Calculated properties

RPBE ΔSCF on r2SCAN+rVV10 geometries run on (0001) face of ruthenium with 25% of its hcp hollows filled by oxygen in a 2×2 superstructure, surface Ru atom (bonded to 9 Ru, and to N of the adsorbate; 1.1 Å below the adsorbate-free surface's top heavy atom) beside intact adsorbed HNEt2, surface coverage 0.99 nm⁻² (remark: its lab check passed, but had no case like this) finished: BE(Ru 3d5/2) relative to the Fermi edge with single-line experimental calibration = 279.68 eV, E_B(Ru 3d5/2) − E_B(substrate Ru 3d5/2) = -0.32 eV